Calculated properties

- Cs2AgAuCl6 (I4/mmm): r²SCAN calculated minimum direct band gap 0.73 eV
- ScCsI3 (P63/mmc): HSE calculated minimum direct band gap 0.93 eV
- Ca2RbBrF4 (P4mm): r2SCAN+rVV10 calculated minimum direct band gap 5.72 eV
- YNaO2 (I41/amd): r²SCAN calculated minimum direct band gap 4.98 eV
- Ba2OTe (I4/mcm): HSE calculated minimum direct band gap 1.16 eV [experiment: Ba2OTe (P4/nmm): optical gap 3.0 eV (approximate value)]
- PdICl (P21/c): HSE calculated minimum direct band gap 1.68 eV
- HgPrCsSe3 (Cmcm): GGA-PBE (remark: 4f levels left out) calculated minimum direct band gap 1.32 eV
- LiZnF3 (Pnma): GGA-PBEsol calculated minimum direct band gap 4.03 eV
- HfZnN2 (Pna21): HSE calculated minimum direct band gap 4.30 eV
- MgSO4 (I-4): HSE calculated minimum direct band gap 7.39 eV, volumetric mass density 1.88 g/cc, decomposition energy (negative if stable) 13 meV/atom [experiment: MgSO4 (Cmcm): density 2.93 g/cm³]
- AlMg3AgS5 (Cm): HSE calculated minimum direct band gap 2.56 eV, volumetric mass density 3.49 g/cc
- TaAcRa2O6 (Fm-3m): r2SCANh calculated minimum direct band gap 4.96 eV, volumetric mass density 9.10 g/cc, decomposition energy (negative if stable) 12 meV/atom
- V5O12P2 (P1): r²SCAN calculated minimum direct band gap 0.34 eV
- HgAl2Se4 (I-42m): HSEsol calculated minimum direct band gap 2.29 eV, volumetric mass density 5.43 g/cc, decomposition energy (negative if stable) 16 meV/atom [experiment: HgAl2Se4 (spinel, Fd-3m): density 6.06 g/cm³ (metastable high-pressure phase, X-ray density)]
- Ga2InOs (P21/c): HSE calculated minimum direct band gap 1.41 eV
- CsHgOBr (Cmcm): HSE calculated minimum direct band gap 3.86 eV
- AgCuF5 (P-1): HSE calculated minimum direct band gap 2.35 eV, volumetric mass density 4.62 g/cc
- NO (P21/m): HSE calculated minimum direct band gap 1.43 eV
- AlLi2NaH6 (P1): r²SCAN calculated minimum direct band gap 4.20 eV
- MgRh2Se4 (Fd-3m): HSE calculated minimum direct band gap 1.76 eV
- Sn2AcBr7 (Cmc21): HSE calculated minimum direct band gap 3.86 eV
- AcKF4 (Pmn21): r²SCAN calculated minimum direct band gap 7.50 eV
- Cs3PrS3 (C2/m): HSE (remark: 4f levels left out) calculated minimum direct band gap 3.21 eV
- AlTl3F6 (C2/m): HSE calculated minimum direct band gap 5.25 eV
- CrRbCl3 (C2/c): r2SCAN+rVV10 calculated minimum direct band gap 1.12 eV
- CuNiF6 (R-3): HSE calculated minimum direct band gap 1.61 eV
- CuEu2O4 (I4/mmm): r²SCAN calculated minimum direct band gap 0.43 eV
- PbO2H2 (Cc): r2SCAN+rVV10 calculated minimum direct band gap 2.78 eV
- YCaCs2Br6 (P-6m2): HSE calculated minimum direct band gap 1.11 eV
- YTiO2N (P212121): HSE06+D3 calculated minimum direct band gap 2.98 eV, volumetric mass density 5.50 g/cc, decomposition energy (negative if stable) 60 meV/atom
- AgCsBrCl2 (I4/mmm): HSEsol calculated minimum direct band gap 0.40 eV, volumetric mass density 4.41 g/cc, decomposition energy (negative if stable) 15 meV/atom
- K2LiScSb2 (P-4m2): HSE calculated minimum direct band gap 2.22 eV